Calculated properties

B2GP-PLYP-D3(BJ)//ωB97X-D3(BJ) predicts that the gas-phase dissociative ionization e⁻ + Si(GeH3)(NMe2)3 → Si(NMe2)3⁺ + GeH3 + 2 e⁻ (remark: not checked against measurements) has a thermochemical reaction threshold ΔE(0 K) of 8.07 eV.

r2SCAN molecular dynamics predicts that one impact of a neutral 50 eV Ar atom on F-exchanged β-Si₃N₄(0001) (6.0 NH₂ and 6.0 NH per nm², 4.0 NH₂→F exchanges per nm²) (incident along the normal, aimed at a point 0.1 Å from the highest Si atom, on a line that passes 0.54 Å from H 0.8 Å above the top and 0.95 Å from N at the top, slab at 0 K) (remark: not checked against measurements; a longer run might end differently; one trajectory, not a mean) has a number of the slab's bonds left broken between the atoms that remain, after relaxing of 1 and a number of new bonds in the slab between the atoms that remain, after relaxing of 2.

G0W0@ωB97X-D3(BJ)//ωB97X-D3(BJ) gives gaseous ZrCp2Me (name: bis(cyclopentadienyl)(methyl)zirconium) (remark: not checked against measurements) an EB of occupied level 1 (numbered from the HOMO, degenerate levels grouped) of 5.7 eV, an EB of occupied level 2 (numbered from the HOMO, degenerate levels grouped) of 8.4 eV, an EB of occupied level 3 (numbered from the HOMO, degenerate levels grouped) of 8.8 eV, an EB of occupied level 4 (numbered from the HOMO, degenerate levels grouped) of 8.9 eV, an EB of occupied level 5 (numbered from the HOMO, degenerate levels grouped) of 9.3 eV and an EB of occupied level 6 (numbered from the HOMO, degenerate levels grouped) of 12.6 eV.

LAK on r2SCAN geometries gives an O atom (bonded to 3 In and 1 Zn; 2.54 Å from the defect) at an O vacancy holding two H (charge +2; as one H on metal and a hydroxyl; the missing O was bonded to 3 In and 1 Zn; nearest metals Zn at 1.8 Å, In at 2.2 Å, In at 2.3 Å, In at 2.8 Å and In at 3.0 Å) in amorphous In-Zn oxide (In:Zn = 1:1) (remark: such values missed their lab check; a learned potential made the glass; the sign means little, as η is near 1) a ¹⁷O quadrupolar coupling constant C_Q of 1.54 MHz.

ωB97M-V/SMD//B3LYP-D4 gives Si–Si bond cleavage in the silicon cluster model Si(SiH₃)₂F-SiH₃ by OH⁻ in the presence of N(CH₃)₄⁺ in aqueous solution (3 additional explicit water molecules, 1 M preassociated etchant, associative pathway) (remark: this method missed its lab check; the change with temperature is unreliable) a maximum Gibbs energy rise from the reactants or any minimum to a later transition state at 80 °C of 25.3 kJ mol⁻¹ and a log10 of the pseudo-first-order Eyring rate constant per bond in s⁻¹ at 80 °C and 1 mol/L preassociated etchant of 9.1.

r2SCAN+rVV10 gives a gain peak (mostly the O-H stretch of hydrogen-bonded OH bonded to Si) in the infrared difference spectrum (after less before, reacting groups only, field normal to the surface, 20 cm-1 line width) of the step O-H* + SiMe3(NEt2) → O-SiMe2(NEt2)* + CH4 on α-cristobalite SiO2(101) with 4.9 single silanols per nm² (1.6 nm² cell) (remark: such values missed their lab check in r2SCAN+rVV10; the product may have lower forms) a harmonic frequency of 2492 cm-1.

PBEsol on rescaled r2SCAN geometries gives one F atom captured by the Al monovacancy in trigonal Ni₂Al₃ [No. 164] (F at V_Al, lowest-energy of the inequivalent Al sites, CN = 2 Al, one Ni shifted from its own sublattice to an Al site, E_f of V_Al included, μ_F from HF releasing H₂, μ_Al from pure Al) (remark: not checked against measurements) a heat of solution without zero-point correction of 2.72 eV and a ZPE-corrected solution energy (ZPE from r2SCAN) of 2.65 eV.

HSE06 predicts that B_Mg-B_Mg in periclase (magnesium oxide) (charge -1, spin 1/2, about C2v symmetry, nucleus: Mg with 6 O at 2.05 to 2.20 Å, 2.7 Å from the atom with the most spin, mean of 4 alike) (remark: the isotropic part lacks core polarization) has an A_iso(²⁵Mg) of 0.93 MHz and a ²⁵Mg axial hyperfine parameter b (A∥ = a + 2b) of -0.12 MHz.

r²SCAN gives an O atom (bonded to 3 In; to 3 In and 1 Ga without the defect; 2.65 Å from the defect) at an O vacancy (charge +2; the missing O was bonded to 4 In; nearest metals In at 2.3 Å, In at 2.4 Å, In at 2.6 Å, In at 2.7 Å and Ga at 3.3 Å) in amorphous In-Ga-Zn oxide (In:Ga:Zn = 3:2:1) (remark: such values missed their lab check; a learned potential made the glass; the structure isn't a minimum in HSE06) a ¹⁷O quadrupolar coupling constant C_Q of 3.28 MHz and an electric-field-gradient (EFG) asymmetry η of 0.21.

ωB97M-V/C-PCM//B3LYP-D4 predicts that the aqueous etch step in which acetic acid breaks the Si-O bond of the SiO₂ model cluster Si(OH)F₂-OSiH₃ (associative attack at 1 molar etchant, with 3 more water molecules included explicitly) (remark: this method missed its lab check) has a relative Gibbs energy of the intermediate adduct (25 °C, separated reactants taken as zero) of 41.6 kJ mol⁻¹ and a product-complex free energy at 25 °C, referenced to the free reactants of 50.4 kJ mol⁻¹.

RPBE ΔSCF on r2SCAN+rVV10 geometries gives a C atom (bonded to 3 H and C; one of 2 alike) of intact adsorbed Ru(EtCp)2 on Rh(111) (clean surface) (adsorbed at an areal density of 1.01/nm²) (remark: not checked against measurements; partly dissociated, with a bond stretched by over 18%) a core-level C 1s binding-energy shift (relative to C bonded to 3 H and C in gaseous Ru(EtCp)2, after adding the adsorbate-free surface's work function) of -0.36 eV.

r2SCAN+rVV10 predicts that a free-standing brookite TiO₂(111) slab with 6 cation layers (indices based on a 9.2 × 5.4 × 5.1 Å unit cell, bare surfaces) (remark: not checked against measurements) has a cation interlayer distance d_1,2, counted from the surface and averaged over the two sides of the slab of 3.443 angstrom, a cation interlayer distance d_2,3, counted from the surface and averaged over the two sides of the slab of 3.466 angstrom and a cation interlayer distance d_3,4, counted from the surface and averaged over the two sides of the slab of 3.452 angstrom.

HSE06 (partly with r2SCAN force constants) + T-matrix and Boltzmann transport predicts that the point defect La_Ga in α-gallium(III) oxide [No. 167] (isotropic average, charge-neutral defect, La displaced from the lattice site after relaxation) (remark: the same calculation in r2SCAN missed its lab check; the change in the bonds probably reaches beyond the atoms calculated) has a defect concentration at which κ_latt(300 K) is 10% below its defect-free value of 4.4e+19 per cm³.

r2SCAN ΔSCF on r2SCAN+rVV10 geometries gives a surface Zr atom (bonded to 6 O, and to O of the adsorbate; 1.6 Å below the adsorbate-free surface's top heavy atom) beside intact adsorbed W(CO)6 on hydroxylated monoclinic ZrO2(-111), with 4.5 bridging OH per nm² (coverage 0.75 per nm²) (remark: its lab check passed, but had no case like this; less sure for a transition metal in a compound) a Zr 3d5/2 core-level shift with respect to the substrate line of -0.21 eV, a Zr 3d5/2 initial-state shift vs. the substrate line of -0.28 eV and a Zr 3d5/2 final-state shift vs. the substrate line of 0.07 eV.

HSE06 gives Be_Ga-Zn_Ga in α-gallium nitride (net magnetization 1 μB (q = -1), 0 μB (q = -2)) (remark: the pair isn't bound at some charges) a ΔQ (-1/-2) of 1.93 amu^½ Å and a ΔR_max between charge states -1 and -2 of 0.19 angstrom.

harmonic transition-state theory on r2SCAN+rVV10//rev-vdW-DF2 predicts that breakdown of Al(CH₃)₃Cl already adsorbed on molybdenum (321) into Al(CH₃)₂Cl* and CH₃* (remark: the same calculation in rev-vdW-DF2 missed its lab check on barriers; no saddle, as the path falls straight to the products; further bonds break past the saddle) has a base-10 logarithm of the forward reaction rate constant in s⁻¹ at 200 °C of 12.8, a base-10 logarithm of the forward reaction rate constant in s⁻¹ at 300 °C of 12.7, a base-10 logarithm of the forward reaction rate constant in s⁻¹ at 400 °C of 12.5 and a log10 of the backward rate constant in site⁻¹ s⁻¹ at 300 °C and unit coverages of -1.0.

r2SCAN with semicore states gives an In atom (bonded to 6 O at 2.12 to 2.26 Å) in amorphous indium-zinc oxide (5:1 In:Zn) (pristine structure from quench run 7) (remark: such values missed their lab check, which had only other elements; a learned potential made the glass) a ¹¹⁵In NQCC (C_Q) of -132 MHz.

BEEF-vdW on rescaled rev-vdW-DF2 geometries predicts that subsurface O interstitial in Ru(101̄1) (weakest-bound of 10 O_ads per cell (15.1 nm⁻²) taken to its lowest-energy site with depth between 2.15 and 4.3 Å, the rest remaining O_ads) (remark: the same calculation in rev-vdW-DF2 missed its lab check on pure metals) has an energy with respect to surface-adsorbed O of 2.22 eV.

RPBE//r2SCAN+rVV10 gives the etch reaction MnCl2(s) + CNCH3(g) → MnCl2(CNCH3)(g) of periodic bulk crystal of MnCl₂ [R-3m] (remark: only r2SCAN+rVV10 has a lab check's verdict) an overall ΔE per removed atom of 0.09 eV.

RPBE ΔSCF on r2SCAN+rVV10 geometries gives an O atom (bonded to C; O-C 1.16 Å; one of 3 alike) of intact adsorbed Ni(CO)4 on Cu(111) (clean surface) (adsorbed at an areal density of 1.14/nm²) (remark: its lab check passed, but had no case like this) an O 1s core-level binding energy (CLBE, Fermi-level reference, aligned to one measured peak) of 531.81 eV.

RPBE//rev-vdW-DF2 gives the reaction TiF4* → TiF3* + F* on Al-terminated γ-TiAl(110) precovered with 8.8 H per nm² (1.37 nm² surface supercell) an ETS − EIS, with the adsorbed reactant as initial state of 1.10 eV, an ETS relative to the gas-phase reactant of -0.68 eV and an ETS(covered) − ETS(clean), both relative to the gas phase of -0.20 eV.

harmonic transition-state theory on rev-vdW-DF2 gives AlCl₄* → AlCl₃* + Cl* on θ-CuAl₂(101) (Al/Cu-terminated) (remark: this method missed its lab check on barriers) a base-10 logarithm of the forward reaction rate constant in s⁻¹ at 200 °C of 11.7, a base-10 logarithm of the forward reaction rate constant in s⁻¹ at 300 °C of 11.8, a base-10 logarithm of the forward reaction rate constant in s⁻¹ at 400 °C of 11.9 and a log10 of the backward rate constant in site⁻¹ s⁻¹ at 300 °C and unit coverages of 6.8.

r2SCAN ΔSCF on HSE06 geometries predicts that an O atom (bonded to 2 Si at 1.70 to 1.75 Å, 1 Zr at 2.33 Å and 1 Hf at 2.59 Å; 2.3 Å from the defect's centre; 0.2 Å into the amorphous SiO2 from the interface) at an O vacancy (charge 0; 0.4 Å into the orthorhombic Hf0.5Zr0.5O2 from the interface) in a stack of Hf₀.₅Zr₀.₅O₂ (orthorhombic, (100) orientation) on SiO₂ (amorphous) (remark: atoms' shifts narrowly missed their lab check; one small model of the interface; the alloy is an ordered stand-in) has an O 1s BE shift vs. the same atom without the defect of -0.47 eV.

HSE06 gives an N vacancy near the interface of a Si₃N₄ layer on the polar faces of Al₀.₂₅Ga₀.₇₅N (5.9 Å into the Al0.25Ga0.75N from interface 2, the N face, (000-1), of Al0.25Ga0.75N against Si3N4, total charge +1, reaction: the N vacancy + H2 → 2 H on its cations) (remark: one path at one site in one model; not checked against measurements) an energy of the transition state relative to the final state of 2.17 eV.

HSE06 predicts that nitrogen on the oxygen site near the interface of a-Al₂O₃ on a-InGaZnO₄ (distance to interface 2 = 1.4 Å, in a-Al₂O₃, Al coordination number 3) (remark: one site in one model) has a total spin magnetization in charge state +1 of 0.00 μ_B, a length of the shortest bond formed by the N atom, with O, charge state +1 of 1.611 angstrom and an IAO partial charge on N (charge state +1) of -0.65 e.

r2SCAN molecular dynamics predicts that the recoil ejection of HfCl from the surface of (1̄11) surface of monoclinic HfO₂, originally clean, then Cl-substituted (O replaced by 2 Cl, 0.8 per nm²) (E_kick = 19.6 eV away from the surface along its normal, on HfCl as a whole incl. bridging ligands, single run, 5 Hf-O, 1 Hf-Cl and 1 Cl-Hf anchoring bonds, Hf 1.77 Å below the topmost atom, 1.31 nm² cell, 0 K) (remark: may be off, as the trajectory didn't conserve energy well) has a change in potential energy ΔU at t = 13.9 fs of 1.88 eV, a change in potential energy ΔU at t = 25.55 fs of 4.14 eV, a change in potential energy ΔU at t = 41.04 fs of 6.60 eV, a change in potential energy ΔU at t = 57.25 fs of 8.62 eV, a change in potential energy ΔU at t = 77.99 fs of 11.10 eV and a change in potential energy ΔU at t = 108.08 fs of 12.74 eV.

RPBE on r2SCAN+rVV10 geometries predicts that a ferroelectric o-phase (Pca21) HfO₂ (111) layer between two grounded Ru (0001) contacts (6 cation planes thick, hcp Ru strained to fit the film, abrupt single-domain model, polarization counted from cubic fluorite, with 1 O removed for each outermost cation at its top interface, polarized toward the top interface) (remark: the same calculation in HSE06 missed its lab check) has an electron injection barrier at the electrode from which the polarization points away of 1.83 eV, an electron barrier Φe at the interface with positive bound polarization charge of 1.49 eV, a hole Schottky barrier height with polarization pointing away from the interface of 2.68 eV and a hole barrier height for polarization directed toward the interface of 3.01 eV.

r2SCAN+rVV10 predicts that the HfSSe-over-ZrS₂ heterostructure (Se-Hf-S upward) with a top-layer displacement of 1/6 along the long cell diagonal relative to AbC CbA stacking (in-plane positions lettered from the bottom up, anions as capitals, layers strained to match, AbC AcB corresponds to 1/3) (remark: not checked against measurements) has a stacking energy ΔE_stack relative to the AbC AcB registry of 40.05 meV per unit cell, an interlayer separation measured between the facing planes of atoms of 3.420 angstrom and a Δφ (electrostatic potential in vacuum, above minus below) of 103.1 mV.

r2SCAN+rVV10 with HSE06 band edges predicts that the point defect Ni_Ge in triclinic Ge₄SeS₃ [No. 2] (alloy with ordered site occupancy, 2i crystallographic site with 3 adjacent sulfur atoms, 2.44 Å away on average) (remark: such peaks were too low in GaN; this method missed its lab check on levels) has a luminescence peak if a centre of charge 0 captures an electron radiatively of 0.77 eV.

r2SCAN+rVV10 gives the etch step (*Si)2(*SiH)SiH + H2O(g) + H2O(g) → (*Si)2SiH(OH) + *SiH2 + H2O(g) (H2O breaking the Si-Si dimer bond, with a second H2O as the proton's relay) on dimer-reconstructed Si(100)-(2×1) surface with each dimer atom capped by one H (surface unit cell of 1.18 nm²) (remark: not checked against measurements) a co-adsorption energy of both molecules before reaction (negative if bound) of -0.66 eV.

r2SCAN+rVV10//rev-vdW-DF2 gives SiF₃I* dissociation to SiF₂I* + F* on the CoSi₂(110) surface exposing both Co and Si (remark: not checked against measurements) an energy of reaction with all species adsorbed separately of -0.95 eV.

optB88-vdW on rev-vdW-DF2 geometries predicts that an ordered monolayer of the alkyne C8H6 (R-C≡CH → RCC* + ½ H2, R = phenyl) on pristine (110) face of RuAl (coverage 3.19 molecules nm⁻², 2 per surface cell) (remark: this kind of calculation missed its lab check; r2SCAN+rVV10's magnetism here may be an artefact; such changes were mostly too negative; noisy by about 0.05 eV) has a ΔΦ of -1.02 eV.